Computed values

Experimentally, GaP0.8As0.2 (alloy, F-43m) has a band gap of 2.06 eV (polycrystal, indirect, photovoltaic and luminescence). According to DFT (PBE), ordered GaP0.8As0.2 in I-4 has a calculated E_gap of 1.3 eV. At the PBE+rVV10L level, Ni12CoFeMn2 in I4/mmm shows a calculated E_gap of 0.0 eV. At the HSE06@PBE level, the (001) surface of InGaAlN3 in P21 (4.9 Å film) shows a calculated smallest direct gap of 2.484 eV. At the DFT (PBEsol) level, Ir2Co in P-3m1 shows a unit-cell parameter a of 2.664 angstrom, a c-axis lattice parameter of 6.349 angstrom, a calculated density of 18.87 g/cm³, an average nearest-neighbour interatomic distance of 2.559 angstrom and a shortest nearest-neighbor distance of 2.559 angstrom. At the DFT (PBEsol) level, ScTaMnCo in P4mm shows a lowest ω_opt(Γ) (< 0 if imaginary) of 109.1 cm⁻¹. At the DFT (r2SCAN) level, the (110) surface plane of IrLaP in I41md (t_film = 4.4 Å) shows a near-Fermi-level density of states (DOS, window half-width ≈ 0.2 eV) of 0.581 states/eV per atom. At the rev-vdW-DF2 level, a freestanding sheet of Mo3Se5Te in Cm (thickness 1 layer) shows a calculated smallest direct gap of 1.429 eV. According to DFT (PBEsol), LuAlO3 (LuAP) in R3c has a ΔEf of -3.5 eV per atom. At the PW91 level, the (001) surface plane of MoTa2 in Fmmm (t_film = 13.6 Å) shows an E_vac − EF of 4.7 eV. According to PBE+D3(BJ), the neutral point defect V(O) (site 2 of 3) in GeSi2O6 in C2 (periodic cell with 36 atoms) has a calculated maximum gap around the Fermi energy of 4.451 eV and a calculated highest occupied to lowest unoccupied eigenvalue gap of 4.451 eV. According to DFT-LDA, a freestanding sheet of WS2 (tungsten disulfide) (biaxially strained in-plane by +1.2%) has an ionization energy of 6.0 eV. At the DFT (PBEsol) level, the (100) surface plane of InTe (indium monotelluride) in C2/m (t_film = 11.5 Å) shows an E_surf of 0.5 J/m2.